{"formula": "tmm adsorbed on Al-terminated θ-CuAl2(001)", "case": "tmm: trimethylenemethane", "xc": "rev-vdW-DF2", "minimum adsorbate–surface C–Al distance [Å]": 2.07, "longest intra-adsorbate C-C bond length [Å]": 1.45}
{"formula": "CH3CNCH3 on the Al-terminated (100) surface of RuAl", "xc": "rev-vdW-DF2", "minimum adsorbate–surface C–Al distance [Å]": 2.06, "minimum adsorbate–surface N–Al distance [Å]": 2.00, "internal C-C bond length of the adsorbate [Å]": 1.50, "maximum C–N bond distance in the adsorbate [Å]": 1.46}
{"formula": "CH3CH adsorbed on the Al/Ni termination of NiAl(110)", "xc": "rev-vdW-DF2", "minimum adsorbate–surface C–Al distance [Å]": 2.00, "minimum adsorbate–surface C–Ni distance [Å]": 2.02, "minimum adsorbate–surface H–Ni distance [Å]": 1.75, "maximum C–H bond distance in the adsorbate [Å]": 1.16, "internal C-C bond length of the adsorbate [Å]": 1.53}
{"formula": "CHC* on Al/Sc-terminated Al3Sc(111) precovered with 13.8 Al*/nm²", "case": "1.16 nm² cell", "xc": "rev-vdW-DF2", "minimum adsorbate–surface C–Al distance [Å]": 1.96, "minimum adsorbate–surface C–Sc distance [Å]": 2.33, "internal C-C bond length of the adsorbate [Å]": 1.51, "intra-adsorbate C–H bond length [Å]": 1.10}